Crystal; Space group; Case; Theory; Result
tetragonal CaCoNiPb₂; P4₂/mmc; -; MACE-MPA-0 (machine-learned potential); volume 22.6 Å³/atom
orthorhombic Cr₆FeCo₅; Immm; -; PBEsol+DMFT; "largest lasting moment of a d shell in the paramagnet 1.658 μB; largest instantaneous moment of a d shell 2.587 μB; mass enhancement of the quasiparticles 3.124"
monoclinic ordered K₁.₇₅Li₁.₂₅SbO₄; P2; -; DFT-PBEsol; volume 14.3 Å³/atom
rhombohedral PtCo₃Ga₄; R3; spins ferromagnetic; DFT-HSE06; net moment 0.46 μB/atom